Calculated properties

cubic TaC (space group Fm3̄m), chlorine trapped by the tantalum vacancy; RPBE on rescaled r2SCAN geometries (remark: not checked against measurements; the small cell strains the interstitial, raising its energy); log₁₀(N_vac/N_host) for a trapped Cl fraction of 0.5 at T = 100 °C -62.0; log₁₀(N_vac/N_host) for a trapped Cl fraction of 0.5 at T = 400 °C -34.7; log₁₀(N_vac/N_host) for a trapped Cl fraction of 0.5 at T = 800 °C -22.0
gas-phase dissociative electron attachment e⁻ + TiCl4(SMe2) → TiCl3(SMe2) + Cl⁻; PBE0-D3(BJ)//ωB97X-D3(BJ) (remark: not checked against measurements); thermochemical threshold at 0 K -0.31 eV
isolated system of one neutral neon atom and one neutral scandium atom, energies in the center-of-mass system, collision at zero impact parameter, lowest state found; scalar-relativistic CCSD(T) (remark: not checked against measurements); distance of closest approach r_0 at E = 1 eV 1.955 Å; distance of closest approach r_0 at E = 3 eV 1.658 Å; distance of closest approach r_0 at E = 10 eV 1.381 Å; distance of closest approach r_0 at E = 30 eV 1.122 Å; distance of closest approach r_0 at E = 100 eV 0.813 Å; distance of closest approach r_0 at E = 300 eV 0.591 Å
α-cristobalite SiO2(101) with 4.9 single silanols per nm², reaction O-Si(SiCl3)Cl2* + H2O → O-Si(SiCl3)Cl(OH)* + HCl (co-reactant's ligand exchange; following O-H* + Si2Cl6 → O-Si(SiCl3)Cl2* + HCl; the grafted Si is bonded to one O of the surface; SiCl3 = trichlorosilyl), 1.63 nm² cell; ωB97M-V//r2SCAN+rVV10 with a CCSD(T) cluster correction (remark: r2SCAN+rVV10 missed its lab check on barriers); activation barrier from the adsorbed state 0.56 eV; TS energy vs. separated reactants -0.03 eV; backward barrier from the adsorbed products 0.61 eV
gaseous Ni(OH), name: hydroxonickel; ωB97M-V without VV10//ωB97X-D3(BJ); magnitude of the dipole moment 3.79 D
substitutional H on an O site in amorphous indium gallium oxide (In/Ga = 3/1), -1 charge state, H–In bond lengths 1.70 Å and 2.03 Å, shortest H···O distance 2.30 Å; r2SCAN (remark: a learned potential made the glass; this method's wavenumbers just missed their lab check); largest harmonic wavenumber of the hydrogen vibrations 1898 cm-1; net atomic charge of H from Bader analysis -0.37 e
baddeleyite-type HfO₂, silicon–titanium complex (Si(Hf)–Ti(Hf)), charge 0, C1 symmetry, local vibrational mode: the 2nd highest of 2, mainly a stretch of O-Si; HSE06 at r2SCAN's lattice (remark: its lab check passed, but had no case like this; may lie within the host's longitudinal optical band); harmonic vibrational frequency 866 cm-1
atomic F on m-ZrO₂(001) with 7.5 bridging OH per nm² (hydroxylated surface), adsorbate loading of 0.93 per nm²; r2SCAN+rVV10 (remark: a bond of the surface opens); E_def(surface) 3.17 eV; adsorbate-surface interaction energy relative to the deformed fragments -5.85 eV; nonlocal vdW term of the adsorption energy -0.09 eV; change in zero-point energy upon adsorption 0.06 eV; top harmonic vibrational wavenumber of the adsorbate 404 cm-1
gaseous V(SH)3⁻, anion of: tris(sulfanyl)vanadium; ωB97M-V//ωB97X-D3(BJ); ground-state spin multiplicity (2S + 1) 4
an isolated pair of neutral As and Se atoms, lowest electronic state found, classical scattering by the repulsive part of the potential, by centre-of-mass energy; scalar-relativistic LDA (remark: not checked against measurements); momentum-transport cross section for collisions at 100 eV 4.00 Å²; momentum-transport cross section for collisions at 300 eV 2.48 Å²; momentum-transport cross section for collisions at 1000 eV 1.38 Å²; momentum-transport cross section for collisions at 3000 eV 0.721 Å²
the reaction CH3C(CH2)CH3* → CH3C(CH)CH3* + H* on Si-terminated hexagonal MoSi2(10-11); rev-vdW-DF2 (remark: not checked against measurements); ΔE of reaction with adsorbates at infinite separation 0.21 eV
HfSb (space group Cmcm), r2SCAN structure, axes a < b < c; PBEsol + Boltzmann transport with a constant mean free path (remark: not checked against measurements); relative resistivity change in a transverse magnetic field (orbital effect, averaged over three axes, B times mean free path of 100 T nm) 1.3 %; relative resistivity change in a transverse magnetic field (orbital effect, averaged over three axes, B times mean free path of 1000 T nm) 36 %; longitudinal orbital magnetoresistance Δρ/ρ at Bℓ = 100 T nm, averaged over three axes 0.39 %; longitudinal orbital magnetoresistance Δρ/ρ at Bℓ = 1000 T nm, averaged over three axes 9.3 %
Zr(OiPr)4 adsorbed on hydroxylated α-Al2O3(0001), with 15.3 bridging OH per nm², coverage 0.73 × 10¹⁴ cm⁻², molecular state; RPBE-D3//r2SCAN+rVV10 (remark: not checked against measurements; counts from the monomer, though the vapour can be largely dimers); ΔE_ads (negative means binding) -2.02 eV
aqueous silicon–hydrogen bond oxidation in the SiH₂(GeH₃)–H cluster model of SiGe with H₂O₂ as the oxidant, stepwise oxidation mechanism, 3 additional explicit waters, etchant concentration 1 mol/L; ωB97M-V/SMD//B3LYP-D4 (remark: this method missed its lab check); G(reactant complex) − G(separated reactants) at 25 °C 28.9 kJ/mol; Gibbs free energy of the intermediate (adduct) relative to the separated reactants at 25 °C 104.6 kJ/mol; Gibbs free energy of TS2 (H–O bond formation, Si–H and O–O bond cleavage) relative to the separated reactants at 25 °C 140.3 kJ/mol; G(product complex) − G(separated reactants) at 25 °C -392.0 kJ/mol
HfCl₄ adsorbed on Ru(0001) precovered with 1 ML H in fcc hollows, coverage 0.99 × 10¹⁴ cm⁻², molecular state; rev-vdW-DF2 (remark: not checked against measurements); ΔE_ads (negative means binding) -0.41 eV
gas-phase dissociation LaCl2(NMe2) → LaCl2 + NMe2; r2SCAN-D4//ωB97X-D3(BJ) (remark: not checked against measurements); 0 K bond dissociation energy 3.48 eV